* intermetallic CaNiCu (space group Imma, #74): DFT (r2SCAN) ε_1 at 633 nm -8.1, ε_2 at 633 nm 15